Computed values

r²SCAN+rVV10 predicts that a two-dimensional crystal of PbAt2 (P63mc, hexagonal) (4-layer) has an average electron effective mass of 0.18 m_e.